Simulation summary

At the r2SCAN+rVV10 level, hexagonal CeAuSb (space group P63/mmc, no. 194) shows an antimony electric field gradient (V_zz) of -12.3 ×10²¹ V/m², a quadrupole asymmetry parameter for antimony of 0.00, a modulus of the antimony nuclear quadrupole coupling e²Qq/h of 162 MHz and a maximum antimony nuclear quadrupole resonance (NQR) frequency of 48.6 MHz. At the DFT-r2SCAN level, orthorhombic Ni4GeP (space group Pnma, no. 62) shows a germanium electric field gradient (V_zz) of 7.83 ×10²¹ V/m², a quadrupole asymmetry parameter for germanium of 0.46, a modulus of the germanium nuclear quadrupole coupling e²Qq/h of 37.1 MHz, a maximum germanium nuclear quadrupole resonance (NQR) frequency of 6.07 MHz, a phosphorus electric field gradient (V_zz) of 1.73 ×10²¹ V/m² and a quadrupole asymmetry parameter for phosphorus of 0.32. According to r2SCAN+rVV10, monoclinic Cs3LaPm2S6 (space group C2/m, no. 12) has a lanthanum electric field gradient (V_zz) of 6.52 ×10²¹ V/m², a quadrupole asymmetry parameter for lanthanum of 0.02, a modulus of the lanthanum nuclear quadrupole coupling e²Qq/h of 32.5 MHz and a maximum lanthanum nuclear quadrupole resonance (NQR) frequency of 6.96 MHz. At the DFT-r2SCAN level, Mn4Ni15Sb (space group P4/mmm) shows an antimony electric field gradient (V_zz) of 4.18 ×10²¹ V/m², a quadrupole asymmetry parameter for antimony of 0.00, a modulus of the antimony nuclear quadrupole coupling e²Qq/h of 54.9 MHz and a maximum antimony nuclear quadrupole resonance (NQR) frequency of 16.5 MHz. According to DFT-r2SCAN, monoclinic Na4CuIn3O8 (space group C2/m, no. 12) has a copper electric field gradient (V_zz) of -19.6 ×10²¹ V/m², a quadrupole asymmetry parameter for copper of 0.04, a modulus of the copper nuclear quadrupole coupling e²Qq/h of 104 MHz and a maximum copper nuclear quadrupole resonance (NQR) frequency of 52.0 MHz. At the DFT-r2SCAN level, ScZr2Al6 (space group P6/mmm) shows a scandium electric field gradient (V_zz) of -3.39 ×10²¹ V/m², a quadrupole asymmetry parameter for scandium of 0.00, a modulus of the scandium nuclear quadrupole coupling e²Qq/h of 18.0 MHz, a maximum scandium nuclear quadrupole resonance (NQR) frequency of 3.87 MHz, a zirconium electric field gradient (V_zz) of -9.06 ×10²¹ V/m² and a quadrupole asymmetry parameter for zirconium of 0.00. According to r2SCAN+rVV10, orthorhombic BiPaCl2F6 (space group Pmmn, no. 59) has a chlorine electric field gradient (V_zz) of 16.8 ×10²¹ V/m², a quadrupole asymmetry parameter for chlorine of 0.14, a modulus of the chlorine nuclear quadrupole coupling e²Qq/h of 33.1 MHz and a maximum chlorine nuclear quadrupole resonance (NQR) frequency of 16.6 MHz. According to r2SCAN+U, Cs3Rb2PuO6 (space group C2/m) has a rubidium electric field gradient (V_zz) of 9.75 ×10²¹ V/m², a quadrupole asymmetry parameter for rubidium of 0.11, a modulus of the rubidium nuclear quadrupole coupling e²Qq/h of 31.5 MHz and a maximum rubidium nuclear quadrupole resonance (NQR) frequency of 15.8 MHz.